DFT results

Task: estimate the hybrid DFT (HSE06) result for Zr2PtPdAl2 (No. 38).
Answer: near-Fermi-level density of states (DOS, window half-width ≈ 0.4 eV) 0.493 states/eV per atom

Task: estimate the DFT-PBEsol result for neutral carbon at an interstitial site in Co2Pt (No. 139) (platinum-rich, 27 atoms/cell).
Answer: E_f 0.73 eV

Task: estimate the hybrid DFT (HSE06) result for SrLa2S2F4(100) (No. 139) (t_film = 8.0 Å).
Answer: electron affinity χ 2.05 eV

Task: estimate the DFT (r2SCAN) result for a neutral vacancy on the arsenic sublattice in CaAsP2 (No. 2) (vs. pure elements, 32 atoms/cell).
Answer: E_f 1.22 eV